PET-MAD-S 1.6 (machine-learned potential) gives TlNaF2 (space group No. 166) an E_f of -2.37 eV per atom.